DFT results

When ZrTi3F8 (R3m) is calculated with rVV10 (remark: doubtful), the electron effective mass m* is 3.83 mₑ. When Cs₂K₂OIBr (I4mm, tetragonal) is calculated with r2SCAN+D3(BJ)-ATM, the electron effective mass m* is 0.38 mₑ. We ran PBEsol on In₅Al₂P₄As₃ (R3m, rhombohedral) and found that its electron effective mass m* is 0.05 mₑ. We ran r2SCAN+rVV10 on MgZn₄O₅ (I4̄m2, tetragonal) and found that its electron effective mass m* is 0.23 mₑ. When Sc7InO12 (Pm) is calculated with vdW-DF2, the electron effective mass m* is 1.69 mₑ. We ran r2SCAN+rVV10 on BiGaO2S (P4mm) and found that its electron effective mass m* is 0.31 mₑ. We ran r2SCAN on InAl₃BP₅ (R3m, rhombohedral) and found that its electron effective mass m* is 0.19 mₑ. We ran r2SCAN+D3(BJ) on BiScO₂S (P4mm, tetragonal) and found that its electron effective mass m* is 0.32 mₑ. We ran r2SCAN on Sr₂OBrI (C2/m, monoclinic) and found that its electron effective mass m* is 0.36 mₑ. We ran MS0 on AgLu₂AsSe₂ (I4̄m2, tetragonal) and found that its electron effective mass m* is 0.91 mₑ. When In₄AlP₃As₂ (R3m, rhombohedral) is calculated with PBEsol, the electron effective mass m* is 0.04 mₑ. When RbAlPH (P6₃mc, hexagonal) is calculated with LDA, the electron effective mass m* is 0.43 mₑ. We ran HSE06 on GaAl2NP2 (Cm) and found that its electron effective mass m* is 0.36 mₑ. When In₄Ga₃P₇ (R3m, rhombohedral) is calculated with r2SCAN, the electron effective mass m* is 0.10 mₑ. When K₂MgZnAu₂Se₄ (C222, orthorhombic) is calculated with HSE06, the electron effective mass m* is 0.38 mₑ. When Zn₂SCl₂ (P3̄m1, trigonal) is calculated with r2SCAN+D3(BJ), the electron effective mass m* is 0.37 mₑ. When TiGe₂O₆ (P3̄1m, trigonal) is calculated with r2SCAN, the electron effective mass m* is 1.35 mₑ. We ran r2SCAN on MgLi₂SnSSe₃ (Cm, monoclinic) and found that its electron effective mass m* is 0.29 mₑ. We ran LAK on AcLaTl₂Se₃S (Pm, monoclinic) and found that its electron effective mass m* is 1.30 mₑ. When Pb₃GeS₄ (R3̄m, rhombohedral) is calculated with r2SCAN (remark: doubtful), the electron effective mass m* is 0.15 mₑ. When CdSn₄Se₅ (I4/m, tetragonal) is calculated with vdW-DF, the electron effective mass m* is 0.21 mₑ. We ran SCAN+rVV10 on SrPtH₂ (R3̄m, rhombohedral) and found that its electron effective mass m* is 0.33 mₑ. When Cd₃Zn₂S₄Te (R3m, rhombohedral) is calculated with r2SCAN, the electron effective mass m* is 0.15 mₑ. When CdZn₄S₂Se₃ (R3m, rhombohedral) is calculated with PBEsol, the electron effective mass m* is 0.11 mₑ.